DFT results

In_Hf near the a-HfO2/a-In3GaZn2O8 interface (at a depth of 2.1 Å in amorphous HfO2 from interface 1, 8-fold coordinated by O) was studied in HSE (remark: one site in one model; shallow levels aren't counted), where its thermodynamically stable charge state with EF at the valence band maximum of amorphous In3GaZn2O8 equals 1 e and its stable defect charge for the Fermi level at the bottom of the conduction band of amorphous In3GaZn2O8 equals -1 e.
Zn_Al near the a-Al2O3/a-In3GaZn2O8 interface (at a depth of 0.3 Å in amorphous Al2O3 from interface 1, 4-fold coordinated by O) was studied in TASK (remark: one site in one model; shallow levels aren't counted), where its thermodynamically stable charge state with EF at the valence band maximum of amorphous In3GaZn2O8 equals 0.00 e and its stable defect charge for the Fermi level at the bottom of the conduction band of amorphous In3GaZn2O8 equals -1 e.